DFT results

formula, symmetry, functional, average Sn-site bond length (4 nearest neighbors) [Å]
Ge3Sn, Cm, DFT (PBEsol), 2.618
Sn2CdZnO4, "Pm, no. 6", DFT (PBE), 2.287